Simulation summary

Compound & Space group & Method & ΔEf [eV per atom] & experimental value \\
\hline
rock-salt ZrC & Fm-3m & MS2 & -0.92 & formation enthalpy = -44.1 kcal/mol, or -0.956 eV/atom (298 K) \\
tetragonal BiOI & P4/nmm & MS2 & -0.97 & - \\